Compound, Symmetry, Functional, Result
C9H25NOPbSi2, P-1, r2SCAN + spin-orbit coupling, valence-band spin-splitting energy 0.00 meV; coefficient α of the SOC-induced valence-band spin splitting 0.00 eV Å; conduction-band spin splitting 0.00 meV; conduction-band spin-splitting constant α 0.00 eV Å
La2AgCuO2Se2, #115, r2SCAN + spin-orbit coupling, valence-band spin-splitting energy 0.00 meV; conduction-band spin splitting 0.00 meV
CsLiSrCl4, #11, r2SCAN + spin-orbit coupling, valence-band spin-splitting energy 0.00 meV; coefficient α of the SOC-induced valence-band spin splitting 0.00 eV Å; conduction-band spin splitting 0.00 meV; conduction-band spin-splitting constant α 0.00 eV Å
MgSn(BO3)2, R-3, r2SCAN + spin-orbit coupling, valence-band spin-splitting energy 0.00 meV; coefficient α of the SOC-induced valence-band spin splitting 0.00 eV Å; conduction-band spin splitting 0.00 meV; conduction-band spin-splitting constant α 0.00 eV Å
laurionite-type Ba(OH)Cl, -, r2SCAN + spin-orbit coupling, valence-band spin-splitting energy 0.00 meV; coefficient α of the SOC-induced valence-band spin splitting 0.00 eV Å; conduction-band spin splitting 0.00 meV; conduction-band spin-splitting constant α 0.00 eV Å
novgorodovaite (Ca2(C2O4)Cl2·2H2O), -, r2SCAN + spin-orbit coupling, valence-band spin-splitting energy 0.00 meV; coefficient α of the SOC-induced valence-band spin splitting 0.00 eV Å; conduction-band spin splitting 0.00 meV; conduction-band spin-splitting constant α 0.00 eV Å
SrWO4, Cmc21, r2SCAN + spin-orbit coupling, valence-band spin-splitting energy 2 meV; conduction-band spin splitting 59 meV; conduction-band spin-splitting constant α 0.46 eV Å
Ag2PbHgCl6, #146, r2SCAN + spin-orbit coupling, valence-band spin-splitting energy 0.00 meV; coefficient α of the SOC-induced valence-band spin splitting 0.06 eV Å; conduction-band spin splitting 22 meV; conduction-band spin-splitting constant α 0.24 eV Å
Rb2K3CuAs2, #194, r2SCAN + spin-orbit coupling, valence-band spin-splitting energy 0.00 meV; coefficient α of the SOC-induced valence-band spin splitting 0.00 eV Å; conduction-band spin splitting 0.00 meV; conduction-band spin-splitting constant α 0.00 eV Å
C9H12N2O5, #4, r2SCAN + spin-orbit coupling, valence-band spin-splitting energy 1 meV; conduction-band spin splitting 0.00 meV
Ag3CrO4F, #215, r2SCAN + spin-orbit coupling, valence-band spin-splitting energy 0.00 meV; coefficient α of the SOC-induced valence-band spin splitting 0.05 eV Å; conduction-band spin splitting 0.00 meV
KCeF5, #71, r2SCAN + spin-orbit coupling, valence-band spin-splitting energy 0.00 meV; coefficient α of the SOC-induced valence-band spin splitting 0.00 eV Å; conduction-band spin splitting 0.00 meV; conduction-band spin-splitting constant α 0.00 eV Å